Computed values

MoOCl4 adsorbed on a-SiO₂ with 4.1 F/nm² (in-plane cell area 1.45 nm²) was studied in transition-state theory on r2SCAN+rVV10 (remark: not checked against measurements; one patch of a glass that a learned potential made; the slab has a lower form), where its Arrhenius activation energy for molecular desorption (250 °C) equals 0.58 eV, its log10(ν_des / s⁻¹) for desorption of the intact molecule at 250 °C equals 16.9, its log10 of the first-order rate constant for molecular desorption in s⁻¹ at 150 °C equals 10.0, its log10 of the first-order rate constant for molecular desorption in s⁻¹ at 250 °C equals 11.3, its log10 of the first-order rate constant for molecular desorption in s⁻¹ at 350 °C equals 12.2 and its log10 of the first-order rate constant for molecular desorption in s⁻¹ at 450 °C equals 12.8.
Within transition-state theory on optB88-vdW//r2SCAN+rVV10, the reaction HfCl4 → HfCl3* + Cl* at a full inhibitor layer of CF3C2H4SH (bound by CF3C2H4SH → C3H4SF3* + ½ H2; 5.7 per nm²) on clean (0001) facet of Ru (1.57 nm² surface unit cell, gas-phase pressure of 10 Pa) (remark: not checked against measurements; an inhibitor lifts off the surface, over an unknown barrier; from a constrained structure, not a true saddle; includes a rearrangement of the surface; the final products' energy is unknown; the inhibitors move aside, over an unknown barrier; the top may be a constrained point on the way into the layer; with estimated vibrations) is found to have a base-10 logarithm of the per-site net rate in s⁻¹ at 150 °C, assuming no competing reactions of -34.3, a base-10 logarithm of the per-site net rate in s⁻¹ at 250 °C, assuming no competing reactions of -27.8 and a base-10 logarithm of the per-site net rate in s⁻¹ at 350 °C, assuming no competing reactions of -23.4.
The reaction N-H* + MoF6 → N-MoF5* + HF on TiN(111) slab with NH groups filling all the positions that would continue the N sublattice (0.93 nm² surface unit cell, gas-phase pressure of 10 Pa) was studied in transition-state theory on rev-vdW-DF2//r2SCAN+rVV10 (remark: this method missed its lab check on sticking probabilities; crowded by its periodic images; the adsorbed molecule is an ion), where its activation energy for reaction out of the adsorbed state from the Arrhenius equation at 250 °C equals 1.67 eV and its log10 k_fwd (k_fwd in s⁻¹, adsorbed reactant) at 250 °C equals -5.3.
Within transition-state theory on ωB97M-V//r2SCAN+rVV10, the reaction O-H* + Hf(OiPr)4 → O-Hf(OiPr)3* + iPrOH (Hf(OiPr)4 = tetraisopropoxohafnium) at a full inhibitor layer of aniline (bound by aniline + OH* → C6H6N* + H2O; 4.2 per nm²) on OH-terminated amorphous HfO₂ (6.7 OH nm⁻²) (1.19 nm² surface unit cell, gas-phase pressure of 10 Pa) (remark: not checked against measurements; a surface atom is drawn up, over an unknown barrier; an unconfirmed saddle; crowded by its periodic images; one patch of a glass that a learned potential made; with estimated vibrations) is found to have a log10 k_fwd (k_fwd in s⁻¹, adsorbed reactant) at 250 °C of -6.1.